amorphous InGaZnO4, O atom (neighbours Ga at 1.87 Å (which has 4 O), Zn at 2.00 Å (2 O), Zn at 2.09 Å (4 O), In at 2.23 Å (6 O); 2.92 Å from the defect) at an O vacancy (charge +1; the missing O was bonded to 1 Ga and 2 Zn; nearest metals Zn at 1.8 Å, Zn at 2.6 Å, Ga at 3.5 Å, Zn at 3.6 Å and Zn at 3.6 Å) by HSE06 on r2SCAN geometries (remark: a learned potential made the glass; it may ionize in a larger cell; this form is never the stable one in HSE06) => site-projected s spin magnetisation (PAW sphere) 0.009 electrons, l = 1 projected spin population in the atom's PAW augmentation sphere 0.039 electrons